| compound | method | remark | per-path rate constant for hopping in the direction with the second-lowest barrier at 25 °C [s⁻¹] | per-path rate constant for hopping in the direction with the second-lowest barrier at 100 °C [s⁻¹] | per-path rate constant for hopping in the direction with the second-lowest barrier at 250 °C [s⁻¹] | per-path rate constant for hopping in the direction with the second-lowest barrier at 400 °C [s⁻¹] |
|---|---|---|---|---|---|---|
| isolated Pt adatom on Cu(110) under 1.5% biaxial tensile strain | transition-state theory on RPBE with r2SCAN+rVV10's prefactor | not checked against measurements | 6.7e-17 | 3.5e-11 | 0.00012 | 0.47 |